First-principles data

We ran r²SCAN molecular dynamics on one impact of a neutral 25 eV H atom on rearranged form of amorphous SiO2 with F (incident along the normal, aimed at a point 0.1 Å from the highest Si atom, on a line that passes 0.89 Å from F 0.8 Å above the top and 0.10 Å from Si 0.4 Å below the top, slab at 0 K) (remark: not checked against measurements; one trajectory, not a mean; a learned potential made the glass) and found that its E$_{kin}$(reflected H) is 22.79 eV, its reflected H energy as a percentage of its incident energy is 91.2 %, its exit angle of the scattered H from the surface normal is 62 degrees and its angle through which the reflected H projectile is deflected from its original direction is 118 degrees.
We ran r²SCAN molecular dynamics on one impact of a neutral 5 eV H atom on bare Ru(0001) (incident along the normal, aimed at a point 0.1 Å from the highest Ru atom, on a line that passes 0.10 Å from Ru at the top and 1.48 Å from Ru 2.0 Å below the top, slab at 0 K) (remark: not checked against measurements; the error in the total energy is over a tenth of the energy lost; one trajectory, not a mean; leaves out the loss to the electrons, which may be larger) and found that its E$_{kin}$(reflected H) is 4.79 eV and its reflected H energy as a percentage of its incident energy is 95.7 %.